Computed values

- the reaction Ir(MeCp)(cod)* → Ir(MeCp)* + cod* on Ir(211) precovered with 7.7 O per nm², 1.82 nm² cell, cod: 1,5-cyclooctadiene: r²SCAN+rVV10//rev-vdW-DF2 (remark: the same calculation in rev-vdW-DF2 missed its lab check on clean surfaces' barriers; an adsorbed state may be short-lived; DFT didn't follow the whole path) activation barrier from the adsorbed reactant 1.12 eV
- a-SiO2 with 2.1 OSiMe3/nm² and 2.1 OH/nm², etch step (*O)3Si(OSi(CH3)3) + HF(g) + NH3(g) → (*O)2SiF(OSi(CH3)3) + *OH + NH3(g) (HF breaking the Si-O back bond, with NH3 as the proton's relay), at the Si that starts bonded to O at 1.59, O at 1.61, O at 1.65 and O at 1.65 Å, whose 1.61 Å bond breaks, 1.45 nm² cell: rev-vdW-DF2//r²SCAN+rVV10 (remark: r2SCAN+rVV10 missed its lab check on barriers; a better way to the gas may need less; one patch of a glass that a learned potential made; one site of one small amorphous model) overall barrier (largest rise from any state to a later one, desorption included) 1.32 eV
- aqueous conversion of [TeO2(C2H4NO2)2(OH)]⁻ (octahedral, singlet, ligand bound by 2 amine N and 1 carboxyl O) to [TeO2(C2H4NO2)(C2H5NO2)(OH)2]⁻ (octahedral, singlet, ligand bound by 1 amine N and 1 carboxyl O, protonated at amine N), balanced by liquid water; ligand, in any protonation state: glycinate: ωB97M-V/SMD//B3LYP-D4 with 12 explicit outer waters and a learned potential's vibrations (remark: not checked against measurements; unsure by about 10 kJ/mol) standard Gibbs energy change at 25 °C 14.0 kJ/mol
- perovskite SrZrO3 with 4 Ca for Sr in 8 formula units, one quasi-random cell, stress-free, space group Pm, pseudocubic axes a ≤ b ≤ c: DFT-LDA (remark: the same calculation in r2SCAN+rVV10 missed its lab check; the perovskite cell's tilts and polarity may come from its cation order; the cell is polar, so this may be a frozen ferroelectric's response) soft-mode share of the ionic permittivity along c 0.18
- extra N atom at an interstitial site near the amorphous SiO2/amorphous InGaZnO4 interface, 1.8 Å into the amorphous InGaZnO4 from interface 2, bonded to 1 Ga + 2 O at charge +3, bonded to 1 In + 1 O + 1 Si + 1 Zn at charge -1: HSE06 hybrid DFT (remark: one site in one model; this method missed its lab check) isotropic N-14 hyperfine coupling of the atom with the most spin (charge state +2) 47.7 MHz
- cubic NbC (#225), vacancy-mediated migration of In, on C's site, paired with a vacancy of C: optB86b-vdW on r²SCAN geometries (remark: not checked against measurements) solute-vacancy binding energy (positive if they attract) -0.06 eV
- GaN, (F_{N} + Fe_{Ga}) complex, charge +1, spin 2, about Cs symmetry, nucleus: Ga with 4 N at 1.91 to 1.96 Å, 3.22 Å from the atom with the most spin, mean of 2 alike: PBEsol on HSE06 geometries quadrupole coupling eQVzz/h of ⁶⁹Ga 6.95 MHz, net spin on the atom (in its Voronoi cell) 0.014 electrons
- hydroxylated monoclinic HfO2(-111), with 2.3 terminal OH and 2.3 bridging OH per nm², reaction O-H* + O-Mg(OH)* → (O)2Mg* + H2O (condensation; following O-H* + MgCp2 → O-Mg(C5H5)* + CpH and then O-Mg(C5H5)* + H2O → O-Mg(OH)* + CpH; the grafted Mg is bonded to two O and one OH of the surface), 1.31 nm² cell: r²SCAN+rVV10 (remark: not checked against measurements) activation barrier 1.46 eV, reverse barrier (from the adsorbed products) 0.03 eV, overall barrier (largest rise from any state to a later one, desorption included) 2.76 eV
- β-Si3N4(0001) with 6.0 NH2 and 6.0 NH per nm², band of the Si-N stretch of NH2 bonded to Hf and Si (mixed with the motion of the slab's own bonds; 5 modes per cell) at the reacting site before the step N-HfCl3* + N2H4 → N-HfCl2(NHNH2)* + HCl (earlier: HfCl4 binds at N-H and loses Cl as HCl), 1.5 nm² cell: rev-vdW-DF2 (remark: not checked against measurements) infrared intensity (per cell, field normal to the surface) 130 km/mol
- amorphous ternary oxide containing indium and gallium in a mole ratio of 1 to 2, O atom (bonded to 2 In and 2 Ga; 2.63 Å from the defect) at an O vacancy holding two H (charge +2; as one H on metal and a hydroxyl; the missing O was bonded to 3 Ga; nearest metals Ga at 1.8 Å, Ga at 2.3 Å, Ga at 2.7 Å, Ga at 3.0 Å and Ga at 3.0 Å): r2SCAN meta-GGA (remark: such values missed their lab check; a learned potential made the glass) quadrupole coupling C_Q of ¹⁷O -0.99 MHz, field-gradient asymmetry η 0.70
- hydroxyl-covered (0001) face of alpha-Al2O3 bearing 15.3 bridged OH groups per square nanometre, C atom (in a molecule with no bond to the surface; bonded to 3 H and Si; one of 3 alike) of intact adsorbed SiMe3(NMe2), coverage 0.73 per nm²: HSE06 ΔSCF on r²SCAN+rVV10 geometries (remark: its lab check passed, but had no case like this) core-level C 1s binding energy (from the vacuum level of the adsorbate-free surface, calibrated to one measured line) 288.89 eV
- an extra Ni atom in fluorosilicate glass (SiOF) with 7% F, charge 0, mean over cells' lowest sites: HSE06 on r²SCAN geometries (remark: not checked against measurements; the glass is a bond-switching model) solution energy (against a free Ni atom) -0.33 eV
- Mo(N(CH3)2)4* → Mo(N(CH3)2)3* + N(CH3)2* on the Si-terminated Mo5Si3(110) surface: harmonic transition-state theory on optB88-vdW//rev-vdW-DF2 (remark: the same calculation in rev-vdW-DF2 missed its lab check on barriers; the barrier may be far too high, as the top wasn't joined to the reactant; no saddle, as the path falls straight to the products) log10 of the forward rate constant in s⁻¹ (200 °C) 8.6, log10 of the forward rate constant in s⁻¹ (300 °C) 9.2, log10 of the forward rate constant in s⁻¹ (400 °C) 9.6, log10 of the backward rate constant in s⁻¹ (300 °C, per site at unit coverages) -2.8, log10 of the reaction probability per collision from the gas (300 °C) 0.0
- adsorbed MoO2F2 on Mo(110) with preadsorbed F at 10.7 atoms/nm², 1.12 nm² cell: rev-vdW-DF2 (remark: this method missed its lab check on clean surfaces; the layer rearranges into a higher form than its reference, and a lower one may exist; it may split as it lands; the layer has a lower arrangement that the search missed) change in adsorption energy from the clean surface (positive if weaker) 0.98 eV
- layered hexagonal (held flat) GaN with Li on 8.33% of the cation sites and P on 8.33% of the cation sites, stress-free, one quasi-random Ga40Li4P4N48 cell: r²SCAN+rVV10 effective coordination number of Ga 3.7, mean bond length of Ga 1.947 Å, effective coordination number of Li 3.6, mean bond length of Li 2.013 Å, effective coordination number of P 3.8, mean bond length of P 1.704 Å
- gaseous Si(OH)3(OEt), name: ethoxytrihydroxysilane: binary-encounter-Bethe (BEB) theory on G0W0 levels//ωB97X-D3(BJ) (remark: this method missed its lab check) peak total electron-impact ionization cross section 15.9 Å²